DFT results

Crystal  Symmetry  System  Theory  Remark  Separation of the neighboring titanium atoms pulled apart most under tensile loading to 0% strain [Å]  Separation of the neighboring titanium atoms pulled apart most under tensile loading to 1% strain [Å]  Separation of the neighboring titanium atoms pulled apart most under tensile loading to 2.5% strain [Å]  Separation of the neighboring titanium atoms pulled apart most under tensile loading to 5% strain [Å]  Separation of the neighboring titanium atoms pulled apart most under tensile loading to 7.5% strain [Å]
hexagonal Ti5Si3 (pentatitanium trisilicide)  P63/mcm, #193  Mn5Si3-type crystal, [0001] tensile test, cell otherwise free to relax  r²SCAN  run without spin, though a magnetic state lies lower at the highest stress  2.555  2.581  2.619  2.683  2.747